Computed values

[RPA@r2SCAN] AuCu2Hg (I-4m2): heat of formation = 0.01 eV/atom
[GGA-PBEsol] intermetallic Ca5Au4Ga (#123): heat of formation = -0.68 eV/atom
[TM] Ir3Sn7 (Im-3m) (remark: doubtful: it includes the strain energy of another functional's geometry): heat of formation = -0.40 eV/atom
[BEEF-vdW] NiPdSn2S6 (Cm) (remark: doubtful: it includes the strain energy of another functional's geometry): heat of formation = -0.34 eV/atom
[RPA@r2SCAN] Na2HI (P4/mmm): heat of formation = -0.78 eV/atom
[vdW-DF-cx] Pb6Se5Te (#164) (remark: doubtful: it includes the strain energy of another functional's geometry): heat of formation = -0.59 eV/atom
[HSE] Cd3ZnS2Te2 (#160): heat of formation = -0.67 eV/atom
[r²SCAN] intermetallic Ti6NiAl (#200): heat of formation = -0.20 eV/atom
[RPA@r2SCAN] CaZrN2 (calcium zirconium nitride) (#141): heat of formation = -1.55 eV/atom
[r2SCAN+D3(BJ)] Al4Si2SeS (P1) (remark: doubtful: it includes the strain energy of another functional's geometry): heat of formation = -0.36 eV/atom
[WC] TiTaGaC (titanium tantalum gallium carbide) (#164) (remark: doubtful: it includes the strain energy of another functional's geometry): heat of formation = -0.71 eV/atom
[GGA-PBEsol] Ta4RhFe3 (P4/mmm): heat of formation = -0.19 eV/atom
[r²SCAN] Zn2Ge2PAs3 (Amm2): heat of formation = -0.17 eV/atom
[RPA@r2SCAN] 1T-Sc2CCl2 (P-3m1) (remark: doubtful: it includes the strain energy of another functional's geometry): heat of formation = -1.79 eV/atom
[HSE] intermetallic FeTlAl (#107) (remark: doubtful: it includes the strain energy of another functional's geometry): heat of formation = 0.38 eV/atom
[r²SCAN] GeSi11 (P31m): heat of formation = 0.02 eV/atom